{"formula": "heavily Cl-doped γ-InSe (R3m), [Cl] = 1.1×10²¹ cm⁻³ (6.25% of Se sites)", "case": "bulk layered crystal, periodic array of neutral dopants, site beside 3 In (in its layer's upper half, along z), at the undoped r2SCAN+rVV10 lattice", "xc": "r2SCAN on r2SCAN+rVV10 geometries", "remark": "the same calculation in HSE06 missed its lab check", "change from spin-orbit coupling in the optical effective mass (undoped host with as many electrons in rigid bands) [%]": 1}
{"formula": "AlP (F-43m) with Mg on 3.12% of the Al sites (7.6×10²⁰ cm⁻³)", "case": "periodic array of neutral dopants, at the undoped r2SCAN lattice", "xc": "r2SCAN", "remark": "the same calculation in HSE06 missed its lab check", "change from spin-orbit coupling in the optical effective mass (undoped host with as many holes in rigid bands) [%]": 5}
{"formula": "F-43m GaSb containing 5.5×10²⁰ cm⁻³ of Cd_Ga defects (3.12% of Ga sites)", "case": "neutral dopant superlattice, r2SCAN+rVV10 cell parameters of the undoped host", "xc": "r2SCAN", "remark": "the same calculation in HSE06 missed its lab check", "change from spin-orbit coupling in the optical effective mass (undoped host with as many holes in rigid bands) [%]": 27}